DFT results

crystal & space group & system & method & computed band gap [eV] \\
\hline
SnPtS$_2$Se$_2$ & C2/m & uniaxial strain ε = -1.6% along [001] & MGGAC & 1.0 \\